We ran HSE12s+SOC on ZrTiS4Br4 (space group C2) (remark: doubtful: it includes the strain energy of another functional's geometry) and found that its energy relative to the composition-weighted average of ZrS<sub>2</sub>Br<sub>2</sub> and TiS<sub>2</sub>Br<sub>2</sub> in their C2/m forms is 3.993 meV per atom.